First-principles data

We ran DFT-r2SCAN on SnSc4Ge2 in I-42d and found that its absorption of a small sphere in water (400 to 700 nm) is 15 μm²/μm³ and its absorption of a small sphere in water (700 to 1350 nm) is 4.8 μm²/μm³.
When PtNi3Y2As4 in P-4m2 is calculated with DFT-r2SCAN, the absorption of a small sphere in water (400 to 700 nm) is 17 μm²/μm³ and the absorption of a small sphere in water (700 to 1350 nm) is 6.2 μm²/μm³.
When CoMg3La4 in P4/mmm is calculated with DFT-r2SCAN, the absorption of a small sphere in water (400 to 700 nm) is 19 μm²/μm³ and the absorption of a small sphere in water (700 to 1350 nm) is 5.6 μm²/μm³.
When Zn3AuAg4Sr2 in P-4m2 is calculated with DFT-r2SCAN, the absorption of a small sphere in water (400 to 700 nm) is 24 μm²/μm³ and the absorption of a small sphere in water (700 to 1350 nm) is 3.6 μm²/μm³.
We ran DFT-r2SCAN on nickel monoaluminide in Pmmn and found that its absorption of a small sphere in water (400 to 700 nm) is 19 μm²/μm³ and its absorption of a small sphere in water (700 to 1350 nm) is 8.7 μm²/μm³.
We ran DFT-r2SCAN on ordered RuGa0.5Al0.5 in Fm-3m and found that its absorption of a small sphere in water (400 to 700 nm) is 25 μm²/μm³ and its absorption of a small sphere in water (700 to 1350 nm) is 3.6 μm²/μm³.
When InTiFe2 in P4/mmm is calculated with DFT-r2SCAN, the absorption of a small sphere in water (400 to 700 nm) is 17 μm²/μm³ and the absorption of a small sphere in water (700 to 1350 nm) is 5.4 μm²/μm³.
When ZnAuAgHf in F-43m is calculated with DFT-r2SCAN, the absorption of a small sphere in water (400 to 700 nm) is 17 μm²/μm³ and the absorption of a small sphere in water (700 to 1350 nm) is 5.2 μm²/μm³.